Ti₂Bi₂TlNaO₈ [P2₁] by r2SCAN+rVV10 -> mean electron mass 1.44 m_e
InSc₂TlTe₄ [R-3m] by r2SCAN+rVV10 -> net moment 0.00 μB/atom